Computed values

baddeleyite (ZrO₂), (001) slab, 5.3 Å thick film by DFT-PBEsol (remark: doubtful: a label or description may not fit the structure that was computed) => EA 3.2 eV [observed: ZrO2 (phase not stated): electron affinity = 2.5 eV]
YErNi₂Sb₂ (P4̄m2, #115) by DFT-PBEsol => volume 21 Å3/atom